Calculated properties

crystal; system; method; remark; energy of the reaction-path starting point relative to the neutral dangling bond and H2 at infinite separation [eV]; asymptotic reaction energy (separated reactants to separated products) [eV]
N DB with two Si back bonds near the Si3N4/GaN interfaces on the polar faces; 3.3 Å into the amorphous Si3N4 from interface 2, the N face, (000-1), of GaN against Si3N4, total charge 0, reaction: N• + H2 → N-H + H; HISS; "one path at one site in one model; the released atom ends up bonded, not free; not checked against measurements"; 0.28; 0.01